HSE06@PBE run on O6PbSr2Zr in #225 finished: theoretical E_g = 4.44 eV
GGA-PBE run on SOD-MgO finished: theoretical E_g = 2.90 eV; vs experiment: MgO (Fm-3m): band gap 8.0 eV (probably optical gap)